[r²SCAN+D3(BJ)-ATM] rhombohedral Cd7Se5Te2 in R3m, In_Cd center (site 7 of 7), 1-in-21 replacement (remark: doubtful: the moment doesn't fit the electron count, so bands are partly filled on this k-mesh): total spin magnetic moment of the cell = 0.556 μB, maximum atom-resolved spin moment = 0.121 μB
[HSE] tetragonal MnIr3 in I4/mmm, neutral Ir_Mn center, periodic cell with 32 atoms: total spin magnetic moment of the cell = 4.016 μB, maximum atom-resolved spin moment = 4.075 μB
[r²SCAN+D3(BJ)] monoclinic Mg3Cd2Zn2O7 in Cm, Cu_Mg center (site 3 of 3), 1-in-9 replacement: total spin magnetic moment of the cell = 1 μB, maximum atom-resolved spin moment = 0.664 μB
[BEEF-vdW] monoclinic BiIn3Se6 in P21/m, Pb_In center (site 2 of 3), 1-in-12 replacement (remark: doubtful): total spin magnetic moment of the cell = 0.334 μB, maximum atom-resolved spin moment = 0.043 μB
[r²SCAN+rVV10] monoclinic La2W3O12 in C2/c, Cu_W center (4-fold site), 1-in-6 replacement: total spin magnetic moment of the cell = 1 μB, maximum atom-resolved spin moment = 0.625 μB
[PBEsol+SOC] orthorhombic CaPdO3 in Cmcm, neutral Pd_Ca center, periodic cell with 30 atoms: total spin magnetic moment of the cell = 1.984 μB, maximum atom-resolved spin moment = 0.897 μB, magnitude of the largest atomic orbital magnetic moment = 0.188 μB
[r²SCAN+D3(BJ)] rhombohedral KLa2TaO6 in R3, neutral Ta_La center (site 2 of 2), periodic cell with 30 atoms (remark: doubtful: the moment doesn't fit the electron count, so bands are partly filled on this k-mesh): total spin magnetic moment of the cell = 1.75 μB, maximum atom-resolved spin moment = 0.561 μB
[rVV10] tetragonal BaAlSiF in P4/nmm, neutral Va_Si center, periodic cell with 32 atoms (remark: doubtful: the moment doesn't fit the electron count, so bands are partly filled on this k-mesh): total spin magnetic moment of the cell = 0.886 μB, maximum atom-resolved spin moment = 0.023 μB
[GGA-PBEsol] orthorhombic Li2TaNbO6 in Pmm2, neutral Va_O center (next to 2 Li, 1 Nb and 1 Ta), periodic cell with 40 atoms (remark: doubtful: the moment doesn't fit the electron count, so bands are partly filled on this k-mesh): total spin magnetic moment of the cell = 1.114 μB, maximum atom-resolved spin moment = 0.145 μB
[HLE16] rhombohedral CsTlCl2 in R3m, Cd_Tl center, 25% Cd doping: total spin magnetic moment of the cell = 1 μB, maximum atom-resolved spin moment = 0.399 μB
[r²SCAN+rVV10] 1T-SnS2, Li_Sn center, 11.1% Li doping (remark: doubtful: the moment doesn't fit the electron count, so bands are partly filled on this k-mesh): total spin magnetic moment of the cell = 1.551 μB, maximum atom-resolved spin moment = 0.207 μB
[GGA-PBEsol] brownmillerite Ca2Al2O5, Gd_Ca center, 1-in-8 replacement: total spin magnetic moment of the cell = 6.074 μB, maximum atom-resolved spin moment = 6.611 μB
[r²SCAN] Cs2VF6 in Fm-3m, Sb substituting for V, 1 in 4: total spin magnetic moment of the cell = 4 μB
[HLE16] rhombohedral PtNi3O6 in R3, neutral Pt_Ni center (site 2 of 3), periodic cell with 40 atoms (remark: doubtful): total spin magnetic moment of the cell = 0.003 μB, maximum atom-resolved spin moment = 1.411 μB
[vdW-DF-cx] triclinic MgMnVP2O8F2 in P-1, neutral Va_P center, periodic cell with 30 atoms: total spin magnetic moment of the cell = 7 μB, maximum atom-resolved spin moment = 3.267 μB
[HSE12s] tetragonal CrTi2ZrN4 in P4/mmm, neutral Va_N center (next to 4 Ti and 2 Zr), periodic cell with 32 atoms (remark: doubtful): total spin magnetic moment of the cell = 13.36 μB
[r²SCAN] trigonal Ba3Ga3Si2NbO14 in P321, Sb_Si center, 1-in-4 replacement: total spin magnetic moment of the cell = 1 μB, maximum atom-resolved spin moment = 0.261 μB
[r²SCAN] AlB2N3, O substituting for N in a sheet, 8.33% O: total spin magnetic moment of the cell = 1 μB, maximum atom-resolved spin moment = 0.028 μB
[GGA-PBEsol] BaB2SnO6 in R-3, Bi substituting for Sn, 1 in 4: total spin magnetic moment of the cell = 0.999 μB, maximum atom-resolved spin moment = 0.175 μB
[r²SCAN] trigonal Cd6S4SeTe in P3m1, neutral Va_Cd center (site 1 of 6), periodic cell with 36 atoms (remark: doubtful: the moment doesn't fit the electron count, so bands are partly filled on this k-mesh): total spin magnetic moment of the cell = 1.032 μB, maximum atom-resolved spin moment = 0.236 μB
[MS-PBEl] wurtz-stannite Cu2MnSiS4, neutral Va_Mn center, periodic cell with 32 atoms: total spin magnetic moment of the cell = 13 μB, maximum atom-resolved spin moment = 4.323 μB
[PBE0] trigonal Ga3NPAs in P3m1, neutral H_i center, periodic cell with 48 atoms (remark: doubtful): total spin magnetic moment of the cell = 0.000 μB, maximum atom-resolved spin moment = 0.000 μB
[HSEsol] tetragonal BaMnPF in P4/nmm, neutral Va_F center, periodic cell with 32 atoms: total spin magnetic moment of the cell = 31.5 μB, maximum atom-resolved spin moment = 3.564 μB
[GGA-PBEsol] tetragonal BaWO4, Zr_W center, 1-in-8 replacement: total spin magnetic moment of the cell = 2 μB, maximum atom-resolved spin moment = 0.371 μB
[DFT-LDA] monoclinic MgCd2Zn3Te6 in Cm, neutral Va_Cd center (site 1 of 2), periodic cell with 36 atoms (remark: doubtful): total spin magnetic moment of the cell = 0.010 μB
[r²SCAN+rVV10] orthorhombic CsCuS in Cmcm, P_S center, 1-in-12 replacement: total spin magnetic moment of the cell = 1 μB, maximum atom-resolved spin moment = 0.283 μB
[GGA-PBEsol] trigonal Li3CeSb2 in P-3m1, Cd_Li center (7-fold site), 1-in-27 replacement (remark: doubtful: the moment doesn't fit the electron count, so bands are partly filled on this k-mesh): total spin magnetic moment of the cell = 8.665 μB, maximum atom-resolved spin moment = 0.912 μB
[LC-ωPBE] rock-salt SnTe, Mn_Sn center, 1-in-16 replacement: total spin magnetic moment of the cell = 5 μB, maximum atom-resolved spin moment = 4.706 μB
[r²SCAN] tetragonal LaCu2O4 in I41/a, Hg_Cu center, 1-in-8 replacement: total spin magnetic moment of the cell = 3 μB
[r²SCAN] rhombohedral Ba3V2O8 in R-3m, Ge_V center, 1-in-8 replacement: total spin magnetic moment of the cell = 1 μB, maximum atom-resolved spin moment = 0.346 μB
[rVV10] triclinic Ga8Se3S5 in P1, neutral Va_Ga center (site 2 of 8), periodic cell with 32 atoms (remark: doubtful: the moment doesn't fit the electron count, so bands are partly filled on this k-mesh): total spin magnetic moment of the cell = 0.557 μB, maximum atom-resolved spin moment = 0.137 μB
[GGA-PBEsol] monoclinic CaAl2O4 in P21/m, C_O center (site 3 of 4), 12.5% C doping: total spin magnetic moment of the cell = 2 μB, maximum atom-resolved spin moment = 1.067 μB